1. free-standing (100) nanosheet of β-Ga2O3 (C2/m) containing 6 layers of cations, 12.2 × 3.0 × 5.8 Å indexing cell, p(2×1), bare, 2 Mg_Ga with 1 V_O per 35 Å² cell, dopants in the sub-surface cation layer: LDA on r²SCAN+rVV10 geometries (remark: the same calculation in r2SCAN+rVV10 missed its lab check) ΔE_seg from the slab center, negative if favorable -0.102 eV per Mg